According to r²SCAN+rVV10, a free-standing (011) film of 7 cation layers cut from monoclinic (P21/c) Hf0.5Zr0.5O2 (Hf and Zr in alternate planes, bare) (remark: not checked against measurements) has a surface stress along the 5.11 Å cell edge (tensile positive) of -0.34 N/m, a surface stress ⊥ 5.11 Å cell edge (+ tensile, − compressive) of 3.67 N/m and a magnitude of the surface stress f<sub>xy</sub> (x along the 5.11 Å cell edge) of 0.02 N/m.